{"compound": "clean amorphous InGaZnO4 surface", "system": "N atom (bonded to 2 C and Sn, and to Zn of the surface) of intact adsorbed Sn(NMe2)4, coverage 0.86 per nm²", "method": "r²SCAN ΔSCF on r²SCAN+rVV10 geometries", "remark": "its lab check passed, but had no case like this; one small patch, and a learned potential made the glass", "N 1s core-level binding energy (CLBE, from the surface's pre-adsorption vacuum level, aligned to one measured peak) [eV]": 404.65}
{"compound": "fluorinated monoclinic HfO2(-111), with 18.3 F per nm²", "system": "N atom (bonded to 2 H and C, and to Hf of the surface; donating 2 H bonds to F) of intact adsorbed aniline, coverage 0.76 per nm²", "method": "PBEsol ΔSCF on r²SCAN+rVV10 geometries", "remark": "its lab check passed, but had no case like this; the surface is metastable, as it has a lower form; a bond of the surface opens", "N 1s core-level binding energy (CLBE, from the surface's pre-adsorption vacuum level, aligned to one measured peak) [eV]": 406.73}
{"compound": "(10-10)-oriented AlN whose outermost Al atoms each carry one NH2 and whose outermost N atoms each carry one H", "system": "surface N atom (bonded to H and Al, and to Al of the adsorbate; accepting an H bond from N; 0.2 Å below the adsorbate-free surface's top heavy atom) beside the adsorbed product of the step N-H* + N-AlEt2* → (N)2AlEt* + C2H6 (earlier: AlEt3 monomer binds at N-H and loses Et as C2H6), coverage 1.08 per nm²", "method": "PBEsol ΔSCF on r²SCAN+rVV10 geometries", "remark": "its lab check passed, but had no case like this; the product may have lower forms", "N 1s core-level binding energy (CLBE, from the surface's pre-adsorption vacuum level, aligned to one measured peak) [eV]": 400.84, "ΔBE(N 1s) vs. the substrate peak [eV]": -0.11}
{"compound": "(0001)-oriented β-Si3N4 with surface concentrations of 6.0 × 10¹⁴ NH2/cm² and 6.0 × 10¹⁴ NH/cm²", "system": "surface N atom (bonded to Si, and to Mo of the adsorbate; accepting an H bond from N; level with the adsorbate-free surface's top heavy atom) beside the adsorbed product of the step N-MoCl4* + N2H4 → N-MoCl3(NHNH2)* + HCl (earlier: MoCl5 binds at N-H and loses Cl as HCl), coverage 0.67 per nm²", "method": "HSE06 ΔSCF on r²SCAN+rVV10 geometries", "remark": "its lab check passed, but had no case like this; the product may have lower forms", "N 1s core-level binding energy (CLBE, from the surface's pre-adsorption vacuum level, aligned to one measured peak) [eV]": 400.64, "ΔBE(N 1s) vs. the substrate peak [eV]": 0.20}
{"compound": "amorphous SiO2 bearing 4.1 silicon-bound CH3 groups per square nanometer", "system": "N atom (in a molecule with no bond to the surface; bonded to 2 C and Si; one of 2 alike) of intact adsorbed SiH2(NEt2)2, coverage 0.69 per nm²", "method": "HSE06 ΔSCF on r²SCAN+rVV10 geometries", "remark": "its lab check passed, but had no case like this; one small patch, and a learned potential made the glass", "N 1s core-level binding energy (CLBE, from the surface's pre-adsorption vacuum level, aligned to one measured peak) [eV]": 402.61}
{"compound": "amorphous Al2O3 with 7.2 F per nm²", "system": "N atom (bonded to 2 H and C, and to Al of the surface) of intact adsorbed aniline, coverage 0.90 per nm²", "method": "HSE06 ΔSCF on r²SCAN+rVV10 geometries", "remark": "its lab check passed, but had no case like this; one small patch, and a learned potential made the glass; the surface is metastable, as it has a lower form; a bond of the surface opens", "N 1s core-level binding energy (CLBE, from the surface's pre-adsorption vacuum level, aligned to one measured peak) [eV]": 407.32}
{"compound": "bare NiAl(110)", "system": "N atom (bonded to 2 H and N) of intact adsorbed N2H4, coverage 1.08 per nm²", "method": "RPBE ΔSCF on r²SCAN+rVV10 geometries", "remark": "its lab check passed, but had no case like this", "N 1s core-electron binding energy (CEBE) from E_F on a scale anchored to one measured line [eV]": 399.78}
{"compound": "bare W(110)", "system": "N atom (bonded to C and N, and to W of the surface) of intact adsorbed 1,2,4-triazole, coverage 0.88 per nm²", "method": "r²SCAN ΔSCF on r²SCAN+rVV10 geometries", "remark": "its lab check passed, but had no case like this", "N 1s core-electron binding energy (CEBE) from E_F on a scale anchored to one measured line [eV]": 398.74}
{"compound": "bare (110) face of RuAl", "system": "N atom (bonded to 2 C and Sn, and to Ru of the surface; one of 2 alike) of intact adsorbed Sn(NMe2)4, coverage 1.00 per nm²", "method": "r²SCAN ΔSCF on r²SCAN+rVV10 geometries", "remark": "its lab check passed, but had no case like this; partly dissociated, with a bond stretched by over 18%; at best metastable, as a reacted form is lower", "N 1s core-electron binding energy (CEBE) from E_F on a scale anchored to one measured line [eV]": 397.77}
{"compound": "amorphous HfO2 sandwiched between TiN(001) electrodes", "system": "N atom (bonded to 5 Ti at 2.12 to 2.23 Å and 1 Hf at 2.16 Å; 2.9 Å from the defect's centre; in the electrode's outer plane) at an N vacancy (in the electrode's outer plane) in a stack", "method": "r²SCAN ΔSCF", "remark": "atoms' shifts narrowly missed their lab check; one small model of the interface; the stack has a lower, rebuilt form", "BE(N 1s) from the Fermi level after calibration against a single measured line [eV]": 397.45, "ΔBE of N 1s (reference: mean line inside the electrode, defect absent) [eV]": 0.32}
{"compound": "bare Mo(110)", "system": "N atom (in H3N2; bonded to H and N, and to 2 Mo of the surface) of the adsorbed product of the step N2H4 → NHNH2* + H* (N2H4 dissociates at a bond to H), coverage 0.89 per nm²", "method": "PBEsol ΔSCF on r²SCAN+rVV10 geometries", "remark": "the product may have lower forms", "N 1s core-electron binding energy (CEBE) from E_F on a scale anchored to one measured line [eV]": 399.40}
{"compound": "clean Ru(0001)", "system": "N atom (in C4H12N2Ti; bonded to 2 C and Ti) of the adsorbed product of the step Ti(NMe2)3* → Ti(NMe2)2* + NMe2* (earlier: Ti(NMe2)4 dissociates at its bond to NMe2), coverage 0.99 per nm²", "method": "RPBE ΔSCF on r²SCAN+rVV10 geometries", "remark": "its lab check passed, but had no case like this; the product may have lower forms; the hole is probably overscreened in this small cell", "N 1s core-electron binding energy (CEBE) from E_F on a scale anchored to one measured line [eV]": 397.74}
{"compound": "bare (100) face of TiN", "system": "surface N atom (bonded to 5 Ti, and to Hf of the adsorbate; 0.1 Å above the adsorbate-free surface's top heavy atom) beside the adsorbed product of the step HfCl4 → HfCl3* + Cl*, coverage 0.86 per nm²", "method": "PBEsol ΔSCF on r²SCAN+rVV10 geometries", "remark": "its lab check passed, but had no case like this; the program warned about the relaxation's electronic state; the product may have lower forms", "N 1s core-electron binding energy (CEBE) from E_F on a scale anchored to one measured line [eV]": 397.87, "ΔBE(N 1s) vs. the substrate peak [eV]": 0.44}
{"compound": "TiN(001)/a-Al2O3/TiN(001) stack with 5.2 extra O atoms per nm²", "system": "N atom (bonded to 5 Ti at 2.04 to 2.16 Å; 4.0 Å from the defect's centre; in the electrode's outer plane) at Y on Al's site (3.6 Å into the amorphous Al2O3 from the electrode's outer plane) in a stack", "method": "PBEsol ΔSCF on r²SCAN geometries", "remark": "atoms' shifts narrowly missed their lab check; one small model of the interface; the stack has a lower, rebuilt form; includes a wider rearrangement of the stack; atoms move off their sites", "BE(N 1s) from the Fermi level after calibration against a single measured line [eV]": 396.55, "ΔBE of N 1s (reference: mean line inside the electrode, defect absent) [eV]": -0.94, "initial-state contribution to the N 1s core-level shift relative to the mean line position inside the electrode without the defect [eV]": -0.84, "N 1s final-state shift vs. the mean peak position in the electrode interior in the absence of the defect [eV]": -0.10}
{"compound": "gaseous trisilylamine (SiH3(NSi2H6))", "system": "N atom (bonded to 3 Si), isolated molecule", "method": "PBEsol ΔSCF on r²SCAN+rVV10 geometries", "E_B(N 1s) (E_vac = 0, calibrated to one experimental line) [eV]": 404.01, "XPS chemical shift of N 1s vs. N bonded to 3 H in NH3(g) [eV]": -1.51}
{"compound": "a-Al2O3/a-InGaZnO4 stack", "system": "added N atom (bonded to 1 H at 1.01 Å, 1 Al at 1.82 Å, 1 Ga at 1.98 Å and 1 In at 2.21 Å; 0.7 Å into the amorphous InGaZnO4 from the interface) at an O vacancy with added NH (charge 0; 1.2 Å into the amorphous InGaZnO4 from the interface) in a stack", "method": "HSE06 ΔSCF", "remark": "atoms' shifts narrowly missed their lab check; one small model of the interface", "N 1s core-electron binding energy (CEBE) relative to E_v of amorphous InGaZnO4, after one-point calibration to experiment [eV]": 394.58}
{"compound": "p(2×2) asymmetric-dimer reconstruction of clean Si(100)", "system": "N atom (bonded to O and N, and to Si of the surface) of intact adsorbed N2O, coverage 0.85 per nm²", "method": "r²SCAN ΔSCF on r²SCAN+rVV10 geometries", "remark": "at best metastable, as a reacted form is lower; less sure, as electrons probably drifted into a level that the hole pulls down", "N 1s core-level binding energy (CLBE, from the surface's pre-adsorption vacuum level, aligned to one measured peak) [eV]": 406.85}
{"compound": "uncovered, distorted (100) face of TaN in its cubic phase", "system": "surface N atom (bonded to 4 Ta, and to C of the adsorbate; 0.3 Å above the adsorbate-free surface's top heavy atom) beside intact adsorbed acetic acid, coverage 0.65 per nm²", "method": "RPBE ΔSCF on r²SCAN+rVV10 geometries", "remark": "its lab check passed, but had no case like this; the thin slab distorts; the surface is metastable, as it has a lower form; the slab is probably too thin, so it may be 0.4 eV off; at best metastable, as a reacted form is lower", "N 1s core-electron binding energy (CEBE) from E_F on a scale anchored to one measured line [eV]": 398.51, "ΔBE(N 1s) vs. the substrate peak [eV]": 0.06}
{"compound": "gaseous bis(tert-butylimido)bis(dimethylamido)molybdenum (Mo(NtBu)2(NMe2)2)", "system": "N atom (bonded to C and Mo; one of 2 alike), isolated molecule", "method": "PBEsol ΔSCF on r²SCAN+rVV10 geometries", "remark": "its lab check passed, but lacked some of these elements", "E_B(N 1s) (E_vac = 0, calibrated to one experimental line) [eV]": 402.28, "XPS chemical shift of N 1s vs. N bonded to 3 H in NH3(g) [eV]": -3.24}
{"compound": "nitrided SiO2 on Si0.75Ge0.25(110) strained to Si", "system": "N atom (bonded to 3 Si at 1.73 to 1.74 Å; 2.7 Å into the amorphous SiO2 from the interface) in a stack", "method": "PBEsol ΔSCF on HSE06 geometries", "remark": "atoms' shifts narrowly missed their lab check; one small model of the interface", "binding energy E_b of nitrogen 1s electrons from the top of the Si0.75Ge0.25 valence band, anchored to one experimental line [eV]": 398.36}
{"compound": "monoclinic HfO2(001) sandwiched between TaN(001) electrodes", "system": "N atom (bonded to 5 Ta at 2.17 to 2.38 Å; in the electrode's outer plane) in a stack", "method": "r²SCAN ΔSCF", "remark": "atoms' shifts narrowly missed their lab check; one small model of the interface; the stack has a lower, rebuilt form", "BE(N 1s) from the Fermi level after calibration against a single measured line [eV]": 397.36, "shift in N 1s binding energy from its average over the electrode's interior nitrogen atoms [eV]": -0.34}
{"compound": "GaN(0001) with its top Ga layer fully capped by NH2 and NH3 in a 3:1 ratio", "method": "HSE06 ΔSCF on r²SCAN+rVV10 geometries", "remark": "its lab check passed, but had no case like this; the slab has an unscreened polarization field", "BE(N 1s) relative to E_vac for interior atoms ~6 Å beneath the surface (single-line experimental calibration) [eV]": 401.04}
{"compound": "HfO2/nitrided SiO2/Si(001)", "system": "N atom (bonded to 1 Si at 1.70 Å and 2 Hf at 2.04 to 2.05 Å; 0.2 Å into the amorphous SiO2 from the SiO2/HfO2 interface nearest the channel's lower face) in a stack", "method": "PBEsol ΔSCF on HSE06 geometries", "remark": "atoms' shifts narrowly missed their lab check; one small model of the interface", "binding energy of the nitrogen 1s core level with respect to the top of the silicon valence band, calibrated on one measured line [eV]": 396.48}
{"compound": "Ir(111), with a quarter layer of O in fcc hollows (2×2)", "system": "N atom (bonded to 2 C and Si; one of 3 alike) of intact adsorbed SiH(NMe2)3, coverage 0.98 per nm²", "method": "PBEsol ΔSCF on r²SCAN+rVV10 geometries", "remark": "its lab check passed, but had no case like this; at best metastable, as a reacted form is lower", "N 1s core-electron binding energy (CEBE) from E_F on a scale anchored to one measured line [eV]": 398.66}